Calculated properties

According to HSE06 hybrid DFT, orthorhombic BaSiO3 (P2_12_12_1, no. 19) has a magnetic moment per atom of 0.0 μB per atom.
At the r2SCAN+U level, rhombohedral aluminum vanadium oxide (Al3VO6) (R3, no. 146) shows a mass density of 4.24 g cm⁻³ and an energy above the lowest-energy combination of other phases of 31 meV per atom.
According to the study of doping limits (r2SCAN+rVV10, against HSE06's band edges), CdSb2 (I4122) has an n-type doping limit (E_CBM − EF) of -0.65 eV, a Fermi-level limit for hole doping, measured upward from the top of the valence band of 0.30 eV and a lower of the n-type and p-type doping limits of -0.65 eV.
According to DFT (PBEsol), La2NiBi (Pnma) has a volume per atom of 28 Å3/atom.